First-principles data

Compound & Space group & System & Functional & Isotropic ¹⁷O hyperfine coupling a [MHz] & Axial ¹⁷O hyperfine coupling b (A∥ = a + 2b) [MHz] & Quadrupole coupling eQVzz/h of ¹⁷O [MHz] & Field-gradient asymmetry η & Net spin on the atom (in its Voronoi cell) [electrons] & Net s spin on the atom (in its PAW sphere) [electrons] \\
\hline
α-quartz SiO2 & P3221 & As on Si's site next to N on O's site, charge +1, spin 1/2, about C1 symmetry, nucleus: O with 1 Si at 1.67 Å and 1 As at 1.68 Å, 2.75 Å from the atom with the most spin & HSE06 hybrid DFT & -9.64 & -4.99 & -8.78 & 0.30 & 0.024 & 0.001 \\